RPBE//rev-vdW-DF2 gives Al(CH3)ClI* → AlClI* + CH3* on Al-terminated γ-TiAl(110) an E_a from the adsorbed reactant of 0.35 eV and a TS energy vs. gas-phase reactant of -0.64 eV.
optB88-vdW//rev-vdW-DF2 predicts that PH2* → PH* + H* on Ru(0001) (remark: the same calculation in rev-vdW-DF2 missed its lab check; the saddle is mainly another motion than the bond's breaking) has an E_a from the adsorbed reactant of 0.15 eV.
optB88-vdW//rev-vdW-DF2 gives dissociation of adsorbed RhCl(PF3)2 into adsorbed Rh(PF3)2 and an adsorbed Cl atom on Si-terminated MnP-type RhSi(011) (axes b < a < c) (remark: the same calculation in rev-vdW-DF2 missed its lab check; the barrier may be too low, as DFT didn't follow the whole path; it probably has a faster way to split) an E_a from the adsorbed reactant of 0.52 eV and a TS energy vs. gas-phase reactant of -3.36 eV.
RPBE//rev-vdW-DF2 gives the reaction Cu(acac)2* → Cu(acac)* + acac* on Al-terminated θ-CuAl2(001) precovered with 2.7 C2H5 per nm² (1.83 nm² cell, acac: acetylacetonate) (remark: the surface itself rearranges; a bond is so stretched that an adsorbate may be little more than its pieces; it may split as it lands; the saddle has no imaginary mode on a rigid slab) an E_a from the adsorbed reactant of 0.09 eV.
rev-vdW-DF2 predicts that the reaction Ta(N(CH3)2)2(NH2)* → Ta(N(CH3)2)2(NH)* + H* on N-terminated ε-TaN(10-11) (remark: this method missed its lab check) has an E_a from the adsorbed reactant of 0.84 eV.
rev-vdW-DF2 gives the reaction CH3CH2CH2CH2* → CH3CH2CH2CH* + H* on Si-terminated hexagonal MoSi2(10-11) (remark: this method missed its lab check) an E_a from the adsorbed reactant of 0.79 eV.
r²SCAN+rVV10//rev-vdW-DF2 predicts that SiH2OC(CF3)(CHC(CF3)(O))* → hfac* + SiH2* on Rh(211) (hfac: hexafluoroacetylacetonate) (remark: the same calculation in rev-vdW-DF2 missed its lab check; the slab's lower magnetic state isn't used; further bonds break past the saddle) has an E_a from the adsorbed reactant of 0.16 eV.
optB88-vdW//rev-vdW-DF2 gives the reaction CH3C(C)O* → CH2C(C)O* + H* on Mo(321) (remark: the same calculation in rev-vdW-DF2 missed its lab check) an E_a from the adsorbed reactant of 0.66 eV.
rev-vdW-DF2 predicts that SiClOC(CH3)(CHC(CH3)(O))_ad → SiOC(CH3)(CHC(CH3)(O))_ad + Cl_ad on RuSi(110) (CsCl prototype, Ru/Si termination) (remark: this method missed its lab check) has an E_a from the adsorbed reactant of 0.98 eV.
optB88-vdW//rev-vdW-DF2 predicts that the elementary step CH2CHC* + * → CHCHC* + H* on Al3Ta(110) with Al termination (remark: the same calculation in rev-vdW-DF2 missed its lab check) has an E_a from the adsorbed reactant of 1.21 eV.
r²SCAN+rVV10//rev-vdW-DF2 gives the reaction Mo(N(CH3)2)(NH)* → Mo(NH)* + N(CH3)2* on Mo/N-terminated β-Mo2N(001) (remark: the same calculation in rev-vdW-DF2 missed its lab check) an E_a from the adsorbed reactant of 1.65 eV.
r²SCAN+rVV10//rev-vdW-DF2 gives the reaction CCHC* → CHC* + C* on Ir(111) (remark: the same calculation in rev-vdW-DF2 missed its lab check) an E_a from the adsorbed reactant of 1.22 eV.
rev-vdW-DF2 predicts that the reaction CHNH2* → CHNH* + H* on Pt(111) (remark: this method missed its lab check) has an E_a from the adsorbed reactant of 0.97 eV.
optB88-vdW//rev-vdW-DF2 gives the reaction Al(iPr-amd)Cl2* → Al(iPr-amd)Cl* + Cl* on Al/Ni-terminated NiAl(110) (iPr-amd: N,N'-diisopropylacetamidinate) (remark: the same calculation in rev-vdW-DF2 missed its lab check) an E_a from the adsorbed reactant of 0.12 eV and a TS energy vs. gas-phase reactant of -1.21 eV.
RPBE//rev-vdW-DF2 gives the elementary step CH3O* + * → HCHO* + H* on NbSi2(10-12) with Si termination an E_a from the adsorbed reactant of 1.65 eV.
optB88-vdW//rev-vdW-DF2 predicts that the reaction TiCl* → Ti* + Cl* on Si/Ti-terminated C54-TiSi2(131) (axes a < b < c) (remark: the same calculation in rev-vdW-DF2 missed its lab check) has an E_a from the adsorbed reactant of 0.81 eV.